Simulation summary

| crystal | symmetry | case | method | remark | result |
|---|---|---|---|---|---|
| As substituting for Sn in free-standing monolayer 1T-SnSe2 | - | - | dielectric-dependent range-separated hybrid r2SCAN | - | thermodynamically stable charge state with the Fermi level at mid-gap 0.00 e; upper end of the range of stable charges 1 e; lowest accessible stable charge state q -1 e |
| the reaction Ir(C2H4)2(Cp)* → Ir(C2H4)2* + (Cp)* on Ir(211) precovered with 7.7 CO per nm² | - | 1.82 nm² cell | harmonic transition-state theory on RPBE//rev-vdW-DF2 | the barrier may be too high, as the path starts above the reactants' lowest state; DFT didn't follow the whole path; may be too fast, as any rise to the separated fragments isn't counted | base-10 logarithm of the reaction probability per incident gas molecule at 300 °C, if not blocked by the layer -56.7 |
| AlN | - | Ga-on-Al substitution adjacent to an Al vacancy, charge 0, spin 3/2, about Cs symmetry, nucleus: N with 3 Al at 1.86 Å, 3.37 Å from the atom with the most spin | r2SCAN on HSE06 geometries | - | ¹⁴N NQCC 3.69 MHz; integrated spin magnetization in the atom's Voronoi volume 0.568 electrons |
| interstitial O near the interface of SiO2 on Si0.75Ge0.25(001) strained to Si | - | 0.1 Å into the Si0.75Ge0.25 from interface 1, bonded to 2 Si at charge 0, bonded to 2 Si at charge -2 | HSE06 hybrid DFT | one site in one model; a metastable level; its rebonding leaves an atom further out short of a bond; this method missed its lab check | energy of the -1/-2 transition level relative to the valence-band edge of Si0.75Ge0.25 0.78 eV; conduction band minimum of Si0.75Ge0.25 minus the (-1/-2) charge transition level 0.14 eV; E_t − E_v (-1/-2), a-SiO2 4.52 eV; (-1/-2) charge transition level below the CBM of amorphous SiO2 2.95 eV |
| ligand redistribution Nb(CH3)3Cl2(g) + Zn(C2H5)2(g) → Nb(C2H5)(CH3)2Cl2(g) + Zn(C2H5)(CH3)(g) | - | - | transition-state theory with Eckart tunneling on ωB97M-V//ωB97X-D3(BJ) | not checked against measurements; a lower saddle may exist | decadic logarithm of the reaction rate constant in cm³ per molecule per second at 100 °C in the high-pressure limit -19.9; decadic logarithm of the reaction rate constant in cm³ per molecule per second at 200 °C in the high-pressure limit -19.2; decadic logarithm of the reaction rate constant in cm³ per molecule per second at 300 °C in the high-pressure limit -18.6; decadic logarithm of the reaction rate constant in cm³ per molecule per second at 400 °C in the high-pressure limit -18.2 |
| perovskite SrTiO3 with 2 Ba for Sr and 2 Zr for Ti in 8 formula units | - | one quasi-random cell, stress-free, space group Cc, pseudocubic axes a ≤ b ≤ c | r2SCAN+rVV10 | not checked against measurements; the cell is polar, so this may be a frozen ferroelectric's response; omits the quantum motion that keeps real SrTiO3 non-polar; includes local shifts around the defects | ionic polarisation using formal charges 18.7 μC/cm² |
| Ga,V-codoped polar orthorhombic ZrO2 (Pca2₁) with 9.38% Ga and 9.38% V on the cation sites | - | 0 GPa, Zr26Ga3V3O64 quasirandom supercell, single configuration, single domain, 1-axis on the long axis, 3-axis on the polarization vector as defined from cubic fluorite | r2SCAN+rVV10 | not checked against measurements; the polar phase is strongly distorted | elastic stiffness C11 237 GPa; elastic stiffness C22 353 GPa; elastic stiffness C33 360 GPa; elastic stiffness C23 139 GPa; elastic stiffness C13 82 GPa; elastic stiffness C12 106 GPa |
| amorphous Al2O3 with 7.2 OH groups/nm² | - | O atom (in a molecule with no bond to the surface; bonded to C; one of 3 alike) of intact adsorbed tricarbonyl(2,3-dimethylbutadiene)ruthenium, surface coverage 0.90 nm⁻² | PBEsol ΔSCF on r2SCAN+rVV10 geometries | its lab check passed, but had no case like this; one small patch, and a learned potential made the glass; the surface is metastable, as it has a lower form | binding energy E_b of the oxygen 1s level with respect to the vacuum level of the surface without adsorbates (calibrated to one measured line) 538.96 eV; O 1s BE shift from the substrate signal 2.92 eV |
| aminated monoclinic HfO2(001) with 3.8 bridging NH2 and 3.8 bridging OH per square nanometre | - | band of the bend of OH bonded to two Hf (the higher in wavenumber of 2 such; one mode per cell) at the reacting site after the step N-H* + SiMe3(NMe2) → N-SiMe3* + HNMe2, slab model with a cell area of 1.1 nm² | rev-vdW-DF2 | not checked against measurements; the product may have lower forms | infrared band strength per cell for out-of-plane polarisation 0.2 km/mol |
| 4H-SiC | P63mc | Se on C's site, 4H polytype, charge 0, on the C site with 4 Si at 1.88 to 1.90 Å, atom: Si with 3 C at 1.86 Å, 1 Se at 2.47 Å and 3 Si at 2.50 to 2.51 Å, 2.5 Å from the defect | PBEsol ΔSCF on r2SCAN geometries | such values missed their lab check; the frozen core may make Si's shifts 10 to 20% too large | Si 2p XPS chemical shift vs. the equivalent site in the defect-free crystal -0.91 eV; Si 2p core-level shift with respect to the site-averaged pristine bulk value -0.93 eV |
| decomposition of surface-bound MoCl5 to surface-bound MoCl4 and Cl on Mo(321) with 10.8 coadsorbed H atoms per nm² | - | periodic surface cell of 1.11 square nanometres | harmonic transition-state theory on optB88-vdW//rev-vdW-DF2 | the same calculation in rev-vdW-DF2 missed its lab check on clean surfaces' barriers; it may split as it lands; the saddle has no imaginary mode on a rigid slab; the layer rearranges into a higher form than its reference, and a lower one may exist; may be too fast, as any rise to the separated fragments isn't counted; further bonds break past the saddle | log10 of the forward rate coefficient in s⁻¹ at 200 °C 9.8; log10 of the forward rate coefficient in s⁻¹ at 300 °C 10.3; log10 of the forward rate coefficient in s⁻¹ at 400 °C 10.6 |
| Cd-site-doped CdTe (F-43m) with 2.3×10²⁰ Li atoms per cm³ (1.56% of that sublattice) | - | without spin-orbit coupling, r2SCAN+rVV10 cell size and shape kept as before doping, periodically spaced neutral dopants | r2SCAN meta-GGA | the same calculation in HSE06 missed its lab check | Burstein–Moss shift of the undoped host at the same hole concentration in the rigid-band approximation 0.161 eV; optical effective mass of the undoped host at the same hole concentration in the rigid-band approximation 0.599 m_0; unscreened plasmon energy of the undoped host at matched hole density in the rigid-band approximation (RBA) 0.721 eV |
| hydroxylated anatase TiO2(001) surface (4.7 terminal OH/nm²) | - | surface Ti atom (bonded to 5 O, and to O of the adsorbate; 1.6 Å below the adsorbate-free surface's top heavy atom) beside intact adsorbed MeCHO, surface coverage 0.78 nm⁻² | r2SCAN+rVV10 | the real surface's full reconstruction is left out; at best metastable, as a reacted form is lower | shortest Ti–O bond 1.82 angstrom; longest Ti–O bond length 1.98 angstrom; r(Ti_surf–O_ads) 2.30 angstrom |
| fluorine incorporated in place of oxygen in a low-density amorphous InGaZnO4 network (mass density 4.75 g/cm³) | - | O site originally coordinated by two Ga (1.84, 2.02 Å), one In (2.25 Å) and one Zn (2.35 Å) | HISS | a learned potential made the glass; not checked against measurements; one site in one model | Fermi level, counted upwards from the conduction band minimum, at which the ion takes two electrons and parts into a neutral O vacancy and a distant ion (charge +1) 0.30 eV |
| amorphous Si2N2O at surface coverages of 1.7 nm⁻² for NH2, 3.4 nm⁻² for OH and 3.4 nm⁻² for NH | - | band of the bend of OH bonded to Si (mixed with the rock of NH2 bonded to Si; antisymmetric Si-N stretch of NH bonded to two Si; the 3rd highest in wavenumber of 3 such; one mode per cell), slab model with a cell area of 1.2 nm² | GGA-PBEsol | not checked against measurements; one small patch, and a learned potential made the glass | infrared band strength per cell for out-of-plane polarisation 23 km/mol |
| Ni3Si | Pm-3m, no. 221 | W dissolved, chemical potentials bounded by the elemental phases or spontaneous vacancy formation, competing compounds not considered | r2SCAN meta-GGA | not checked against measurements | equilibrium E_a for interstitial diffusion from the ground-state site, Ni-rich 6.89 eV; equilibrium E_a for interstitial diffusion from the ground-state site, Si-rich 5.62 eV |
| reaction Co(tmeda)Cl2* → Co(tmeda)Cl* + Cl* on Co(0001) | - | tmeda: tetramethylethylenediamine | RPBE//rev-vdW-DF2 | a bond is so stretched that an adsorbate may be little more than its pieces; the path may not begin at the reactant's pose; it probably has a faster way to split; no saddle was found on the path; further bonds break past the saddle | energy barrier of the proposed pathway from the adsorbed reactant 0.10 eV |
| ordered In0.25Al0.75P | P-43m, no. 215 | K-on-In substitution, alloy with an ordered atomic arrangement | r2SCAN with HSE06 band edges | a charge may not be stable; a further charge may be stable | q_max (stable charge states) 3 e |
| bare Si0.5Ge0.5(100), with buckled dimers (p(2×2)) | - | surface Si atom (bonded to 2 Si and Ge, and to O of the adsorbate; 0.7 Å below the adsorbate-free surface's top heavy atom) beside intact adsorbed H2O, coverage 0.82 per nm² | r2SCAN on r2SCAN+rVV10 geometries | one random arrangement of the alloy | ground-state q_Bader(Si) 0.19 e; final-state partial charge on Si from Bader analysis, including the charge of the core hole -0.49 e |
| 6-atom Sn nanocluster on β-Si3N4(10-10) whose surface holds 4.5 NH2 and 4.5 NH per nm² | - | lowest-energy structure lying parallel to the surface | r2SCAN+rVV10 | the flat form isn't level | minimum Sn–Sn distance within the cluster 2.67 angstrom; distance to the nearest surface N atom 2.40 angstrom; Bader charge transfer from the cluster to the support (positive when the cluster loses electrons) 0.00 e; total Hirshfeld spin moment of the cluster 0.0 μ_B; E_adh, frozen free-cluster reference (positive = bound) 1.67 eV |
| bixbyite In2O3 | Ia-3, no. 206 | Sn-on-In substitution adjacent to an O vacancy, at the In site with 6 O neighbors (average distance 2.19 Å), spin moment 1 μB in the +2 charge state and 0 μB in the +1 charge state | r2SCAN meta-GGA | one charge is never the lowest (negative U); the pair isn't bound at some charges; the host also self-traps holes; from an extrapolated curve; such barriers missed their lab check, and real ones can be far lower | Marcus barrier for hole capture in charge state +1 0.20 eV |
| the transition state in the aqueous cleavage of the Si-C bond of Si(OH)3-CH3 (a cluster model of a low-k organosilicate) by water | - | 4 further explicit waters, in pure water, direct path with no adduct; at this point: Si-O forms, Si-C breaks and 2 H transfers | ωB97M-V/SMD//B3LYP-D4 | - | Wiberg bond index (WBI) for the Si-C bond to the departing group 0.24; IAO charge on the central Si atom 1.88 e; leaving-carbon IAO charge -1.00 e; Wiberg index of the developing Si···O bond 0.61 |
| ZrSi2 | Cmcm, no. 63 | C49 structure, axes c < a < b, in shear on (100) along [001], other stresses relaxed | r2SCAN meta-GGA | past the first instability in r2SCAN | shortest Si–Si bond length at peak stress among bonds present in the unstrained crystal 2.38 angstrom; largest separation of initially neighboring silicon atoms at the highest stress reached 3.05 angstrom; smallest zirconium–silicon separation at maximum stress between atoms that were neighbours at zero strain 2.57 angstrom; maximum Zr–Si bond length at peak stress (bonds as defined in the unstrained crystal) 3.16 angstrom |
| clean GaN(10-10) slab | - | C atom (in C2H5Al; bonded to 2 H, C and Al) of reacted AlEt3 (split into C2H5Al (on Ga and N) and 2 × C2H5 (on Ga)), surface coverage 1.01 nm⁻² | PBEsol ΔSCF on r2SCAN+rVV10 geometries | its lab check passed, but had no case like this; other products may be lower | binding energy E_b of the carbon 1s level with respect to the vacuum level of the surface without adsorbates (calibrated to one measured line) 289.37 eV |
| a 6-atom Co cluster on bare monoclinic WO3(001) | - | lowest form found, unreacted with the surface | HSE06+D3(BJ)//r2SCAN+rVV10 | the same calculation in r2SCAN+rVV10 missed its lab check; may include a change of the surface itself; an atom lies within the surface; the program warned about an electronic state; the flat form isn't level | cohesive energy per atom of the adsorbed cluster, including its bonding to the surface, vs. free atoms (positive = bound) 2.52 eV; energy cost of dividing into two surface-bound clusters with 4 and 2 atoms -0.67 eV |
| 2H-WSe2 | - | N-on-Se substitution, 2H polytype, at the measured lattice, charge 0, C3v symmetry, atom: the defect's N, with 3 W as neighbours | r2SCAN meta-GGA | - | single-atom spring constant k_max along the stiffest direction with all other atoms clamped 17.0 eV/Å²; second-largest eigenvalue of the single-atom Hessian (all other atoms frozen) 16.9 eV/Å²; on-site force constant along the softest direction (all other atoms fixed) 16.6 eV/Å² |
| a-InGaO (In:Ga = 1:5) | - | O atom (neighbours Ga at 1.81 Å (which has 4 O), Ga at 2.03 Å (6 O), In at 2.20 Å (5 O)), quenched sample no. 1, free of defects, convolved with a 1 eV broadening function, energies calibrated on the observed peak of ZnO | LAK with a full core hole on r2SCAN geometries | not checked against measurements; a learned potential made the glass | O K-edge absorption intensity at the top of peak 1 of 4 (as a cross section) 1.19 Mb; σ_peak (O K-edge, 2nd of 4 peaks) 0.76 Mb; O K-edge absorption cross section at the 3rd of 4 peaks 0.59 Mb; σ_peak (O K-edge, peak 4 of 4) 0.30 Mb |
| second intermediate in the F⁻-mediated aqueous cleavage of the Si-Si bond of the silicon model cluster SiF3-SiH2F | - | 3 further explicit waters, etchant at 1 mol/L, associative path; at this point: adduct | B3LYP-D4/C-PCM | - | distance between the central Si and the leaving Si 2.375 angstrom; d(Si–O) of the new bond 2.006 angstrom; entering group–reaction centre–leaving group bond angle 90 ° |
| H-terminated Si(100)-(2×1) (one H per dimer atom) | - | loss peak (mostly the Si-H stretch of SiH bonded to three Si) in the infrared difference spectrum (after less before, reacting groups only, field normal to the surface, 20 cm-1 line width) of the step Si-H* + MoOCl4 → Si-MoOCl3* + HCl, slab model with a cell area of 1.2 nm² | r2SCAN+rVV10 | the product may have lower forms | band position (harmonic approximation) 2161 cm^-1 |
| amorphous In-Ga oxide (In:Ga = 1:2) | - | 14 O atoms (those within 4 Å of the defect) at an O vacancy holding one H (charge +1; as H on metal; the missing O was bonded to 2 In and 2 Ga; nearest metals Ga at 1.9 Å, In at 2.1 Å, In at 2.3 Å, Ga at 2.5 Å and Ga at 3.7 Å) | r2SCAN meta-GGA | not checked against measurements; a learned potential made the glass; the structure isn't a minimum in HSE06; without the cell's charged background, about 0.2 eV higher per unit of positive charge | average defect-induced change in the initial-state O 1s binding energy of the same atoms 0.14 eV |
| (101) surface of α-cristobalite SiO2 with 4.9 Q³ silanols/nm² | - | band of the bend of OH bonded to Si (mixed with the Si-O stretch of OH bonded to Si; motion of the slab's own bonds; one mode per cell) at the reacting site before the step O-H* + Si(nPr)Cl3 → O-SiCl3* + C3H8, slab model with a cell area of 1.6 nm² | rev-vdW-DF2 | not checked against measurements | infrared band strength per cell for out-of-plane polarisation 11 km/mol |
| self-trapped holes (a peroxide at charge +2) in amorphous Ga-Zn oxide (Ga:Zn = 1:1) | - | located within a few Å of an O atom contributing to the VBM, whose bonds were originally 1.85 Å to Ga and 1.92 and 2.04 Å to Zn, ε_F at the CBM, relative to the defect-free host | DD-PBE0 | a learned potential made the glass; not checked against measurements, and a related check on crystals missed; a single hole may be bound too weakly; one site in one model; a lower form of another sort isn't counted | defect formation energy, q = +1 3.48 eV |